Computed values

Compound & Case & Functional & Remark & Result \\
\hline
Pt_2/H:Si(100)-(2×1), each dimer atom singly H-capped & lowest form found, including any reaction with the surface & PBEsol & the same calculation in r2SCAN+rVV10 missed its lab check; an atom lies within the surface; the lowest form lies wholly beneath the top layer; it reacts with the surface, and a lower structure may well be missing & cluster binding energy per atom vs. separated adatoms on the surface (positive = bound) 0.09 eV; energy per atom above the bulk-metal reference 0.37 eV \\
adsorbed Co4 cluster on otherwise adsorbate-free wurtzite ZnO(10$\bar{1}$0) & lowest form found, unreacted with the surface & HSE06+D3(BJ)//r2SCAN+rVV10 & the same calculation in r2SCAN+rVV10 missed its lab check; rests on an intact structure that is metastable against reacting with the surface; the flat form isn't level & cluster binding energy per atom vs. separated adatoms on the surface (positive = bound) 0.41 eV; average binding energy per atom of the supported cluster, free-atom reference (positive = bound) 2.43 eV; E_2 + E_2 − E$_{N}$ (adsorbed clusters, N the total number of atoms) 1.46 eV \\
Ti_n cluster (n = 2) on silylated α-cristobalite SiO$_{2}$(101) (OSiMe3 coverage 2.4 nm⁻², OH coverage 2.4 nm⁻²) & lowest form found, unreacted with the surface & HSE06+D3(BJ)//r2SCAN+rVV10 & the same calculation in r2SCAN+rVV10 missed its lab check; may include a change of the surface itself; an atom lies within the surface; rests on an intact structure that is metastable against reacting with the surface; the flat form may be barely stable, or a saddle & cluster binding energy per atom vs. separated adatoms on the surface (positive = bound) 1.21 eV; detachment energy of one atom to an isolated adatom 2.41 eV; average binding energy per atom of the supported cluster, free-atom reference (positive = bound) 1.79 eV \\
Sb_4/c-TaN(100) (clean surface, distorted cubic substrate) & lowest form found, unreacted with the surface & r2SCAN+rVV10 & this method missed its lab check; the slab's magnetism may be an artefact; a soft, vacancy-free slab, unlike the real crystal & cluster binding energy per atom vs. separated adatoms on the surface (positive = bound) 0.38 eV; detachment energy of one atom to an isolated adatom 0.60 eV \\
Nb_4 on single-layer MoSe$_{2}$ & lowest form found, unreacted with the surface & rev-vdW-DF2 & the same calculation in r2SCAN+rVV10 missed its lab check & cluster binding energy per atom vs. separated adatoms on the surface (positive = bound) 2.17 eV; energy per atom above the bulk-metal reference 2.73 eV \\